DFT results

As2La2Pt (P63/mmc, No. 194), (10-10) face, t_film = 15.0 Å | PET-OMat-S (machine-learned potential) | surface formation energy 1.15 J m-2
CV2 (Pbcn, No. 60), (110) face, t_film = 10.6 Å | HSE06 (remark: doubtful: it includes the strain energy of another functional's geometry) | surface formation energy 3.45 J m-2
CsS2Sc (P63/mmc, No. 194), (11-20) face, t_film = 3.8 Å | HSE06 | surface formation energy 0.20 J m-2
GaMnNiRh (F-43m, No. 216), (110) face, t_film = 6.2 Å | PBEsol | surface formation energy 1.88 J m-2
Br5Fr2NbSe (I4mm, No. 107), (100) face, t_film = 15.1 Å | PBEsol | surface formation energy 0.09 J m-2
ScZn4Zr5 (P4/mmm, No. 123), (110) face, t_film = 6.9 Å | PET-MAD-S 1.6 (machine-learned potential) | surface formation energy 1.77 J m-2
Co2CuF8Sr (Cmmm, No. 65), (010) face, t_film = 7.2 Å | PBEsol+SOC (remark: doubtful: it includes the strain energy of another functional's geometry) | surface formation energy 0.29 J m-2
BaGa2Pt2Sr (P-3m1, No. 164), (11-20) face, t_film = 4.4 Å | PET-OMAD-S (machine-learned potential) | surface formation energy 0.68 J m-2